DFT results

MgZnO2 (Pmc21) with Zr on 6.25% of the Zn sites (1.3×10²¹ cm⁻³), ordered alloy, periodic array of neutral dopants, at the undoped r2SCAN lattice, site symmetry m by r2SCAN (remark: not checked against measurements) => avg. NN bond length at the Zr atom 2.038 angstrom, shortest Zr nearest-neighbor distance 1.964 angstrom, largest distance from Zr to a nearest neighbor 2.097 angstrom, displacement of the Zr atom from its ideal lattice site 0.21 angstrom, ⟨d<sub>NN</sub>⟩ of the replaced atom in the pure host 1.982 angstrom
Zr_Zn-doped MgZnO<sub>2</sub> (Pmc21) at 12.5% site fraction, 2.6×10²¹ Zr/cm³, ordered alloy, periodic array of neutral dopants, at the undoped r2SCAN lattice, site symmetry m by r2SCAN (remark: not checked against measurements; the host is distorted throughout the cell) => avg. NN bond length at the Zr atom 2.066 angstrom, shortest Zr nearest-neighbor distance 1.973 angstrom, largest distance from Zr to a nearest neighbor 2.149 angstrom, displacement of the Zr atom from its ideal lattice site 0.29 angstrom, ⟨d<sub>NN</sub>⟩ of the replaced atom in the pure host 1.982 angstrom